{"formula": "hydroxylated w-ZnO(0001) with a bridging OH coverage of 5.6 nm⁻²", "case": "surface Zn atom (bonded to 3 O, and to Cl of the adsorbate; 1.3 Å below the adsorbate-free surface's top heavy atom; one of 2 alike) beside reacted AlCl3 (split into AlCl2 (on O and Zn) and Cl (on Zn)), coverage 0.92 per nm²", "xc": "PBEsol ΔSCF on r2SCAN+rVV10 geometries", "remark": "its lab check passed, but had no case like this; the slab has an unscreened polarization field; the slab's own field lowers the top's lines by roughly 0.2 eV against the substrate's; other products may be lower", "Zn 2p3/2 binding energy shift relative to the substrate peak [eV]": 0.37}